| compound | symmetry | system | functional | remark | specific surface energy [J/m2] |
|---|---|---|---|---|---|
| Gd3Ga5O12 | Ia-3d | (100) surface | r²SCAN | may be polar | 1.9 |
| HoAl3 | Pm-3m | (211) surface | r²SCAN | - | 1.2 |
| Sc5Sn | Cmmm | (131) surface | r²SCAN | - | 1.2 |
| FeAl5 | I4/mcm | (001) surface | r²SCAN | - | 1.5 |
| Fe4CoAl2 | R-3m | (01-18) surface | r²SCAN | - | 2.2 |
| Au₃Nb | #59 | (0 0 1) face | r²SCAN | - | 1.4 |
| InPdGd | #189 | (101̄1) face | r²SCAN | - | 1.2 |
| Co₃ZrB₂ | #191 | (202̄1) face | r²SCAN | - | 2.8 |
| AlInMgO₄ | #63 | (1 1 0) face | r²SCAN | - | 1.3 |
| NbW4 | C2/m | (010) surface | r²SCAN | - | 3.3 |
| W15IrB16 | C2 | (010) surface | r²SCAN | - | 2.5 |
| CuEr₂Ge₆ | #38 | (1 1 0) face | r²SCAN | - | 0.9 |
| MgCdGe2P4 | I-4 | (211) surface | r2SCAN+rVV10 | - | 1.0 |
| GdKRb₂I₆ | #5 | (2 2 1̄) face | r2SCAN+rVV10 | - | 0.2 |
| HfCa₂O₄ | #55 | (1 3 0) face | r²SCAN | - | 1.3 |
| Ti₂ZrBa₃O₉ | #194 | (112̄2) face | r²SCAN | - | 1.4 |
| LaNi6Si4 | P-6m2 | (0001) surface, no spin | r²SCAN | - | 1.7 |
| trinickel boride (Ni₃B) | #62 | (3 0 1) face, spin polarization neglected | DFT-LDA | - | 3.0 |
| OsEr₄Br₄ | #15 | (1 1 0) face | r²SCAN | - | 0.1 |
| ScSeF | #63 | (1 3 0) face | r²SCAN | - | 0.5 |
| A15 V3Si | Pm-3n | (111) surface | r²SCAN | - | 2.6 |
| InY₃ | #194 | (202̄1) face | r²SCAN | - | 1.0 |
| Cr₂MnNa₂O₆ | #12 | (0 0 1) face | r2SCAN+U | - | 0.8 |
| monazite-type strontium selenate | - | (0 1 1) face | r²SCAN | - | 0.4 |
| HfGe | #62 | (0 0 1) face | r²SCAN | - | 1.3 |
| MgSc₂N | #194 | (101̄0) face | r²SCAN | - | 1.2 |
| FeSr₂N₂ | #2 | (1 1̄ 0) face | r²SCAN | may be polar | 0.8 |
| Hg₄Te₃Se | #31 | (1 1 0) face | r2SCAN+rVV10 | - | 0.2 |
| Fe₄Zr₃Si₄ | #71 | (0 1 3) face | r²SCAN | - | 2.1 |
| Ni₂Co₂GdB | #35 | (1 3 2) face | r²SCAN | - | 2.0 |
| lithium aluminium chloride (LiAlCl₄) | #112 | (0 0 1) face | r²SCAN | - | 0.1 |
| Zn₄MnHf₅ | #123 | (1 0 0) face, spin polarization neglected | r²SCAN | - | 2.3 |